* Ba4Ta2O9 (P63/m, no. 176), neutral vacancy on the barium sublattice (site 2 of 3), 30-site supercell: DFT (LDA) net magnetic moment of the simulation cell (spin only) 2 Bohr magnetons, largest local spin magnetic moment μ_spin 0.191 Bohr magnetons
* ordered Ga0.25Al0.75N (P3m1, no. 156), neutral vacancy on the aluminum sublattice (site 3 of 3), 32-site supercell: DFT (LDA) (remark: doubtful) net magnetic moment of the simulation cell (spin only) 1.006 Bohr magnetons
* Be2Zn6S6TeSe (Pm), Bi substituting for S (site 4 of 6), 1 in 12: DFT-PBE (remark: doubtful) net magnetic moment of the simulation cell (spin only) 0.384 Bohr magnetons, largest local spin magnetic moment μ_spin 0.108 Bohr magnetons
* Li2TaNbO6 (R3), Ti substituting for Ta, 1 in 4: DFT (LDA) net magnetic moment of the simulation cell (spin only) 0.999 Bohr magnetons, largest local spin magnetic moment μ_spin 0.133 Bohr magnetons
* CuBiSCl2 (Cmcm), Sn substituting for Bi, 16.7% Sn: rSCAN (remark: doubtful: differences from other cells or methods may come from unequal k-meshes, smearings or other settings) net magnetic moment of the simulation cell (spin only) 0.000 Bohr magnetons, largest local spin magnetic moment μ_spin 0.000 Bohr magnetons
* Pb4Al2TaNbO12 (I4/mmm), neutral O vacancy (next to 1 Al and 1 Nb), 40-atom cell: DFT-r2SCAN (remark: doubtful) net magnetic moment of the simulation cell (spin only) 0.222 Bohr magnetons, largest local spin magnetic moment μ_spin 0.007 Bohr magnetons
* InScN2 (Cm), neutral N vacancy (site 3 of 6), 36-atom cell: DFT-r2SCAN net magnetic moment of the simulation cell (spin only) 1 Bohr magnetons, largest local spin magnetic moment μ_spin 0.073 Bohr magnetons
* monoclinic ZrO2 (P21/c), Nb substituting for Zr, 12.5% Nb: DFT (LDA) net magnetic moment of the simulation cell (spin only) 0.999 Bohr magnetons, largest local spin magnetic moment μ_spin 0.573 Bohr magnetons